Simulation summary

1. ZrB2 in P6/mmm, Ag dissolved, element-rich limits at μi = μi(pure element) or where a vacancy formation energy reaches zero, other compounds neglected: optB86b-vdW on r²SCAN geometries (remark: not checked against measurements; may not be converged with the cell's size; this route is in doubt) Zr-rich equilibrium activation enthalpy of interstitial diffusion, with its most stable site as the zero of energy 9.40 eV, B-rich equilibrium activation enthalpy of interstitial diffusion, with its most stable site as the zero of energy 10.64 eV
2. Mo2C in Pbcn, Ta dissolved, element-rich limits at μi = μi(pure element) or where a vacancy formation energy reaches zero, other compounds neglected: PBEsol on r²SCAN geometries (remark: not checked against measurements) Mo-rich equilibrium activation enthalpy of interstitial diffusion, with its most stable site as the zero of energy 7.67 eV, C-rich equilibrium activation enthalpy of interstitial diffusion, with its most stable site as the zero of energy 7.97 eV
3. IrO2 in P42/mnm, dissolved Au, rich limits set by the pure elements or spontaneous vacancies, ignoring other compounds: RPBE on r²SCAN geometries (remark: not checked against measurements; this route is in doubt) Ir-rich equilibrium activation enthalpy of interstitial diffusion, with its most stable site as the zero of energy 3.86 eV, O-rich equilibrium activation enthalpy of interstitial diffusion, with its most stable site as the zero of energy 5.69 eV
4. IrSi in Pnma, Li dissolved, element-rich limits at μi = μi(pure element) or where a vacancy formation energy reaches zero, other compounds neglected: r2SCAN (remark: not checked against measurements) Ir-rich equilibrium activation enthalpy of interstitial diffusion, with its most stable site as the zero of energy 1.50 eV, Si-rich equilibrium activation enthalpy of interstitial diffusion, with its most stable site as the zero of energy 2.92 eV
5. MoN in Pnma, Cd dissolved, element-rich limits at μi = μi(pure element) or where a vacancy formation energy reaches zero, other compounds neglected: optB86b-vdW on r²SCAN geometries (remark: not checked against measurements; the perfect host can distort, which makes this less sure; this route is in doubt) Mo-rich equilibrium activation enthalpy of interstitial diffusion, with its most stable site as the zero of energy 10.17 eV, N-rich equilibrium activation enthalpy of interstitial diffusion, with its most stable site as the zero of energy 11.24 eV
6. NbC in Fm-3m, Be dissolved, element-rich limits at μi = μi(pure element) or where a vacancy formation energy reaches zero, other compounds neglected: optB86b-vdW on r²SCAN geometries (remark: not checked against measurements; this route is in doubt) Nb-rich equilibrium activation enthalpy of interstitial diffusion, with its most stable site as the zero of energy 3.50 eV, C-rich equilibrium activation enthalpy of interstitial diffusion, with its most stable site as the zero of energy 3.37 eV
7. HfB2 in P6/mmm, dissolved Ta, rich limits set by the pure elements or spontaneous vacancies, ignoring other compounds: r2SCAN (remark: not checked against measurements; may not be converged with the cell's size; this route is in doubt) Hf-rich equilibrium activation enthalpy of interstitial diffusion, with its most stable site as the zero of energy 15.42 eV, B-rich equilibrium activation enthalpy of interstitial diffusion, with its most stable site as the zero of energy 18.63 eV
8. MoC in P-6m2, Ir dissolved, element-rich limits at μi = μi(pure element) or where a vacancy formation energy reaches zero, other compounds neglected: optB86b-vdW on r²SCAN geometries (remark: not checked against measurements) Mo-rich equilibrium activation enthalpy of interstitial diffusion, with its most stable site as the zero of energy 9.05 eV, C-rich equilibrium activation enthalpy of interstitial diffusion, with its most stable site as the zero of energy 9.50 eV